DFT results

Compound  Space group  Functional  Result
Ir2Ni5W2  No. 2  r²SCAN  plasma energy 3.03 eV; RMS Fermi velocity 2.33 ×10⁵ m/s; figure of merit ρ_0λ 14.0 ×10⁻¹⁶ Ω m²; ħω_p,min 2.78 eV; max. plasma freq. 3.26 eV; ρ_0λ along the best axis 12.3 ×10⁻¹⁶ Ω m²
Ag3IrSc4  No. 166  r²SCAN  plasma energy 4.16 eV; RMS Fermi velocity 4.18 ×10⁵ m/s; figure of merit ρ_0λ 12.9 ×10⁻¹⁶ Ω m²; ħω_p,min 3.82 eV; max. plasma freq. 4.32 eV; ρ_0λ along the best axis 12.0 ×10⁻¹⁶ Ω m²
GaIr2Ni4Si  No. 115  r²SCAN  plasma energy 4.38 eV; RMS Fermi velocity 3.16 ×10⁵ m/s; figure of merit ρ_0λ 11.7 ×10⁻¹⁶ Ω m²; ħω_p,min 3.86 eV; max. plasma freq. 5.26 eV; ρ_0λ along the best axis 9.33 ×10⁻¹⁶ Ω m²
Ca7Mg3  C2/m  r²SCAN  plasma energy 3.26 eV; RMS Fermi velocity 3.58 ×10⁵ m/s; figure of merit ρ_0λ 18.4 ×10⁻¹⁶ Ω m²; ħω_p,min 2.89 eV; max. plasma freq. 3.48 eV; ρ_0λ along the best axis 16.7 ×10⁻¹⁶ Ω m²
Pd4AuSb  C2/m  r²SCAN  plasma energy 5.23 eV; RMS Fermi velocity 6.49 ×10⁵ m/s; figure of merit ρ_0λ 12.6 ×10⁻¹⁶ Ω m²; ħω_p,min 4.23 eV; max. plasma freq. 6.03 eV; ρ_0λ along the best axis 9.75 ×10⁻¹⁶ Ω m²
InCu2Se2S  No. 9  r²SCAN  plasma energy 2.55 eV; RMS Fermi velocity 3.38 ×10⁵ m/s; figure of merit ρ_0λ 27.5 ×10⁻¹⁶ Ω m²; ħω_p,min 2.27 eV; max. plasma freq. 2.98 eV; ρ_0λ along the best axis 20.4 ×10⁻¹⁶ Ω m²
PdSrGe  No. 198  r²SCAN  plasma energy 2.47 eV; RMS Fermi velocity 5.23 ×10⁵ m/s; figure of merit ρ_0λ 42.9 ×10⁻¹⁶ Ω m²
Sc2YP3  No. 164  r²SCAN  plasma energy 2.43 eV; RMS Fermi velocity 6.91 ×10⁵ m/s; figure of merit ρ_0λ 58.3 ×10⁻¹⁶ Ω m²